Computed values

- an Al vacancy near the interface of pseudomorphic Al0.5Ga0.5N on GaN(0001), 4.1 Å into the Al0.5Ga0.5N from interface 1, the Ga face, (0001), of GaN against Al0.5Ga0.5N, at a site bonded to 4 N: TASK (remark: one site in one model; one charge is only metastable; the defect moves or rebonds away from this site; a broken-symmetry spin state; the same calculation in HSE06 missed its lab check) defect transition level (+2/+1) above EV of GaN -0.18 eV